Simulation summary

| formula | space group | case | functional | remark | smallest silicon–silicon separation at maximum stress between atoms that were neighbours at zero strain [angstrom] | largest separation of initially neighboring silicon atoms at the highest stress reached [angstrom] | shortest interatomic distance d(Nb–Si) at the highest stress for pairs that were neighbours before straining [angstrom] | d_max(Nb–Si) at peak stress over pairs that are neighbors at zero strain [angstrom] |
|---|---|---|---|---|---|---|---|---|
| NbSi2 | P6222 | C40 structure, in tension along [0001], other stresses relaxed | DFT (r2SCAN) | past the first instability in r2SCAN | 2.64 | 2.94 | 2.68 | 2.96 |